With RPBE on rescaled r2SCAN geometries, we obtain for (110) cleavage through a layer of substitutional Cu on Ni sites in NiAl [Pm-3m] (Cu coverage 2.16 nm⁻², i.e. 1 per 4 surface primitive cells, neutral supercell, 2.02 Å interplanar spacing at the cut, both fracture faces terminated by Ni and Al) (remark: not checked against measurements) a change in rigid work of separation per Cu atom relative to the pure crystal of -0.37 eV, a maximum traction under rigid separation (estimated at the r2SCAN peak-traction opening) of 22.2 GPa and a relative shift of the maximum traction from the pure-crystal value, estimated at the opening of maximum traction in r2SCAN of -2.7 %.